| compound | space group | method | result |
|---|---|---|---|
| TlCuSn2S4 | Cmcm, #63 | r2SCAN | Cu–S nearest-neighbor distance 2.29 Å; Sn–S nearest-neighbor distance 2.69 Å; Tl–S nearest-neighbor distance 3.16 Å |
| YMgRh4 | F-43m, #216 | r2SCAN | nearest-neighbour Rh–Rh distance 2.60 Å; Mg–Rh nearest-neighbor distance 3.06 Å; Y–Rh nearest-neighbor distance 3.06 Å |
| C18H18O2 | P-1 | r2SCAN+rVV10 | C–H nearest-neighbor distance 1.08 Å; C–O nearest-neighbor distance 1.22 Å; nearest-neighbour C–C distance 1.39 Å |
| Ba4HfP4 | P-43n, #218 | r2SCAN+rVV10 | Hf–P nearest-neighbor distance 2.49 Å; Ba–P nearest-neighbor distance 3.22 Å |
| CaIrPdGa2 | P4/nmm | r2SCAN | Ir–Ga nearest-neighbor distance 2.44 Å; Pd–Ga nearest-neighbor distance 2.52 Å; Ca–Ir nearest-neighbor distance 3.16 Å |
| Tl2BiPuSe4 | P2/m, #10 | r2SCAN+rVV10 | Pu–Se nearest-neighbor distance 2.93 Å; Bi–Se nearest-neighbor distance 2.96 Å; Tl–Se nearest-neighbor distance 3.26 Å |
| C16H20O3 | P-1, #2 | r2SCAN+rVV10 | H–O nearest-neighbor distance 0.98 Å; C–H nearest-neighbor distance 1.08 Å; C–O nearest-neighbor distance 1.24 Å; nearest-neighbour C–C distance 1.37 Å |
| LaRhZn | C2/m, #12 | r2SCAN | Rh–Zn nearest-neighbor distance 2.59 Å; La–Rh nearest-neighbor distance 2.73 Å |
| Hf3Rh2Pd | P4/mmm, #123 | r2SCAN | Hf–Rh nearest-neighbor distance 2.81 Å; Hf–Pd nearest-neighbor distance 2.87 Å |
| Tl6MnNbS8 | P-43m, #215 | r2SCAN+rVV10 | Mn–S nearest-neighbor distance 2.11 Å; Nb–S nearest-neighbor distance 2.28 Å; Tl–S nearest-neighbor distance 3.09 Å |
| Ca3Cu4Ga2 | C2/m, #12 | r2SCAN | Cu–Ga nearest-neighbor distance 2.49 Å; Ca–Cu nearest-neighbor distance 2.91 Å |
| ordered Zr0.5Ti0.5Ta0.5Nb0.5 | F-43m, #216 | r2SCAN | Ti–Ta nearest-neighbor distance 2.92 Å; Zr–Nb nearest-neighbor distance 2.92 Å; Zr–Ti nearest-neighbor distance 2.92 Å |